According to RPBE at r2SCAN's lattice, the S_C–V_C complex in 4H-silicon carbide (space group P6_3mc) (4H, q = 0, C1 defect symmetry) (remark: the structure may be metastable in r2SCAN) has an average distance between the defect S atom and 3 neighboring Si atoms of 2.172 Å.